First-principles data

The band of the O-H stretch of weakly hydrogen-bonded OH bonded to Si (4 modes per cell) at the reacting site before the step O-MoOCl3* + H2O → O-MoOCl2(OH)* + HCl (earlier: MoOCl4 binds at O-H and loses Cl as HCl) on α-cristobalite SiO₂(101) slab bearing 4.9 single silanols (≡Si-OH) per square nanometer of surface (slab model with a cell area of 1.6 nm²) was studied in r²SCAN+rVV10 (remark: not checked against measurements), where its out-of-plane IR intensity per cell equals 130 km/mol.